* tetragonal Ta8Nb intermetallic in #139, (110) slab, 20.9 Å thick layer: HSE06 electron work function 4.94 eV